Calculated properties

monoclinic C3 Hf4 N1 (space group C2/m)
functional: r2SCAN
ρ(300 K) for 8 nm × 8 nm wire from r2SCAN: 30.4 uOhm cm

rhombohedral Al3 Rh1 Tb2 (space group R3̄m)
functional: r2SCAN
ρ(300 K) for 8 nm × 8 nm wire from r2SCAN: 41.1 uOhm cm

tetragonal Dy1 Ir2 Si2 (space group I4/mmm)
functional: r2SCAN
ρ(300 K) for 8 nm × 8 nm wire from r2SCAN: 22.0 uOhm cm

TiNb4Se2S2 (space group C2/m)
functional: r2SCAN
ρ(300 K) for 8 nm × 8 nm wire from r2SCAN: 85.3 uOhm cm